PET-MAD-S 1.6 (machine-learned potential) predicts that a sheet of MoReS3Se (space group Pm) (1 layer) (remark: doubtful: it includes the strain energy of another functional's geometry) has a ΔHf of -0.6 eV atom⁻¹.
DFT-PBEsol gives the (100) surface of MgZn2Te3 (space group No. 44) (10.9 Å thick film) an EA of 3.4 eV.
PET-OMAD-S (machine-learned potential) predicts that MgPb4SnSe5S (space group No. 6) has a V/N of 26 Å^3/atom.
DFT-PBEsol predicts that TeSe (space group No. 5) has a shortest interatomic distance d_min of 2.660 Å.
DFT-PBEsol gives Sc3AlGa2N6 (space group No. 12) a me* of 0.31 m_e.
PBE+U predicts that Ba3TiO5 (space group No. 140) has a calculated bandgap of 2.7 eV.
DFT-PBEsol predicts that a neutral vacancy on the tantalum sublattice (next to 3 Ge and 7 Si) in Ta2W2Ge3Si5 (space group No. 6) (cell size N_atoms = 24) has a D(E) averaged from about 0.4 eV below to about 0.4 eV above EF of 0.315 states/eV per atom.
PBE0@PBE predicts that the (001) surface of Mg2ZnO3 (space group I4/mmm) (12.7 Å film) has a calculated Eg (direct) of 5.496 eV.
DFT-r2SCAN predicts that Ge2SbGaTe2Se3 (space group P3m1) (remark: doubtful: it includes the strain energy of another functional's geometry) has a ΔHf of -0.2 eV atom⁻¹.
DFT-r2SCAN gives the (11-20) surface of InGaAs2 (space group No. 156) (6.2 Å thick film) an EA of 4.3 eV.
DFT-PBEsol predicts that a 2D sheet of Sn2S3Se has a lattice parameter a of 3.689 Å, a b of 12.75 Å and a z_max − z_min of the atomic positions of 3.281 Å.
PBE+D3 predicts that InGaAlN3 (space group P21) has a mh* (harmonic average over directions) of 0.466 m_e.
rigid-ion Morse (force field) gives the (001) surface of orthorhombic GdScO3 (5.4 Å thick film) a surface formation energy of 1.4 J/m^2.
MACE-MPA-0 (machine-learned potential) predicts that Mg2CdZnCu2O6 (space group No. 8) has a V/N of 13 Å^3/atom.
rev-vdW-DF2 predicts that a sheet of Ge2SbBiSe5 (space group P3m1) (1 layer) has a calculated bandgap of 0.7 eV.
DFT-PBE gives gold replacing cobalt in IrCoAl2 (space group No. 123) (25% Au-doped) a D(E) averaged from about 0.4 eV below to about 0.4 eV above EF of 0.353 states/eV per atom, a spin polarization near the Fermi level of 9.85 %, a net spin magnetisation per cell of 1.837 Bohr magnetons and a maximum local spin moment of 0.643 Bohr magnetons.
DFT (LDA) gives the (001) surface of cuprostibite (Cu2Sb) (12.3 Å thick film) a D(E) averaged from about 0.2 eV below to about 0.2 eV above EF of 0.408 states/eV per atom.
DFT (LDA) gives Hg4Te3Se (space group No. 215) a highest Γ-point phonon frequency of the simulation cell of 173.2 1/cm and a ΔE_mix vs. F-43m HgSe and F-43m HgTe of 8.176 meV per atom.
PET-OMat-S (machine-learned potential) predicts that a neutral vacancy on the aluminum sublattice (6-fold site) in spinel CuAl5S8 (28 atoms per supercell, pure elements as reference) has an energy of formation of 4.9 eV.
DFT-PBE gives the (100) surface of VCrPt4 (space group No. 12) (12.6 Å thick film) (remark: not the ground state) a magnetization M of 0.4 Bohr magnetons per atom.
DFT-PBEsol predicts that a neutral vacancy on the lanthanum sublattice in LaYCu2Sb4 (space group No. 99) (cell size N_atoms = 32) has a D(E) averaged from about 0.4 eV below to about 0.4 eV above EF of 0.359 states/eV per atom.
DFT-PBEsol gives neutral bismuth on the palladium site in HfPdBi (space group No. 107) (cell size N_atoms = 27) a D(E) averaged from about 0.4 eV below to about 0.4 eV above EF of 0.558 states/eV per atom.
DFT-PBE gives the (001) surface of Ni2Ge (space group Pnma) (3.6 Å film) (remark: doubtful) a D(E) averaged from about 0.2 eV below to about 0.2 eV above EF of 0.654 states/eV per atom.
DFT-PBEsol predicts that the (110) surface of cubic AlN (space group No. 216) (7.8 Å thick film) has an EA of 3.3 eV. Experiment gives AlN (P63mc) an electron affinity of 1.9 eV.